Simulation summary

Crystal, Space group, Functional, net magnetization [μB per atom]
La3Cu2Si4, P-62m, r2SCAN+rVV10, 0.10